Computed values

HSE06 ΔSCF on r²SCAN geometries run on amorphous InGaZnO4 of low density (4.75 g/cm³), hydroxyl's O at an O vacancy holding two H (charge +2) (remark: a learned potential made the glass; some sites include a lasting rearrangement of the glass) finished: O 1s binding energy shift scatter (1σ, 8 sites) = 0.28 eV
HSE06 ΔSCF on r²SCAN geometries run on amorphous phase of In-Ga-Zn-O with 2:1:2 cation stoichiometry, O atom (of those within 4 Å) whose 1s level changes most at interstitial H (charge -1) (remark: not checked against measurements; a learned potential made the glass; some sites aren't minima in HSE06; some sites include a lasting rearrangement of the glass; most sites probably have a lower form) finished: O 1s binding energy shift scatter (1σ, 16 sites) = 0.34 eV